DFT results

crystal; symmetry; case; method; remark; result
m-HfO2; -; Sr atom occupying a Hf lattice site paired with a Sr atom occupying a Hf lattice site; PBE0; "the host may rearrange around Sr_Hf–Sr_Hf(0); the host may rearrange around Sr_Hf(0)"; complex binding energy (Sr(Hf)^{0} + Sr(Hf)^{0} → (Sr(Hf)–Sr(Hf))^{0}, isolated defects minus complex) 1.35 eV
sinoite (Si2N2O); -; O-on-N antisite defect paired with a Si vacancy; DFT-HSE06; "O_N–v_Si can rearrange into a lower defect; v_Si can rearrange into a lower defect"; complex binding energy (neutral defects, isolated defects minus complex) 5.07 eV
Ag2W2O7 (silver tungsten oxide); P-1; F atom occupying an O lattice site, site 2i at 0.17 0.51 0.7; r2SCAN with HSE06 band edges; further charges may be stable; PL band width W(300 K) for hole capture by the 0 state 0.52 eV
Zn3BeTe4; I-42m; Zn vacancy, site 2a at 0 0 0, in the growth that favours it most; r2SCAN+rVV10 with HSE06 band edges; -; "defect formation energy ΔH_D,q (q = +2, E_F = E_V) 2.30 eV; defect formation energy ΔH_D,q (q = 0, E_F = E_V) 1.95 eV; defect formation energy ΔH_D,q (q = -1, E_F = E_V) 2.13 eV; defect formation energy ΔH_D,q (q = -2, E_F = E_V) 2.64 eV"
La5Ag4Zn intermetallic; P4/mmm; (001) surface, La termination above Zn; DFT-r2SCAN; -; workfunction 3.01 eV
Ru3Al2Si3 (ruthenium aluminum silicide); P-1; vanadium atom occupying a Ru lattice site, site 2i at 0.04 0.29 0.42, in the growth that favours it most; r2SCAN with HSE06 band edges; further charges may be stable; "defect formation energy ΔH_D,q (q = -2, E_F = E_V) 1.17 eV; defect formation energy ΔH_D,q (q = -3, E_F = E_V) 1.49 eV"
YxLa1−xOF (x = 0.238); P4/nmm; random alloy; DFT-r2SCAN; -; "alloy mixing energy E_mix 15.7 meV/atom; interaction parameter Ω 0.259 eV per shared site; crystal density 5.80 g/cm3; (V − V_Vegard)/V_Vegard 0.2 %"
Gd1.5Y1.5GaO6; Cmc2_1; random alloy; DFT-r2SCAN; -; atomic volume 13.6 Å³/atom
M-GdTaO4; -; (11-1) surface, O termination above Gd; DFT-r2SCAN; -; "offset of the empty surface band minimum below the bulk CBM 0.20 eV; direction-averaged surface stress (tensile positive) 0.8 N/m"
HfSnSi2O7; C2; H interstitial, in the growth that favours it most; r2SCAN with HSE06 band edges; -; "defect formation energy ΔH_D,q (q = +1, E_F = E_V) -0.46 eV; defect formation energy ΔH_D,q (q = -1, E_F = E_V) 3.51 eV"
TeO3; Pnna; (100) surface, ending in 2 O over O; DFT-r2SCAN; -; outward relaxation of surface O atoms relative to the slab center -0.02 Å
Cu10Hg3Zn2Sn5S20; C2; (001) surface, ending in half a plane of Hg over S, Cu, S, Sn, S, Cu, S, Hg, S, Cu, S, Sn and S, from the bulk band edges; DFT-r2SCAN; -; electron affinity 4.86 eV
BaSrTi2O6 (barium strontium titanium oxide); P4/mmm; (101) surface, a half-occupied layer of BaO termination above TiO2, from the bulk band edges; DFT-r2SCAN; -; electron affinity 3.45 eV
cubic Rb2TiF6; -; (111) surface, Rb termination above 3 F, from the bulk band edges; DFT-HSE06; -; electron affinity 2.31 eV
K2Au2SnS4; P-1; Au on K's site, site 2i at 0.21 0.19 0.58; r2SCAN+rVV10 with HSE06 band edges; -; "(+/0) CTL above the VBM 0.14 eV; donor ionization energy (+/0) 2.52 eV; (0/2-) CTL above the VBM 1.87 eV; (0/2-) CTL below the CBM 0.79 eV"
Cs2Fe(SO4)2·6H2O; P21/c; (010) surface, ending in O over OH; r2SCAN+U; -; surface energy γ 0.32 J/m2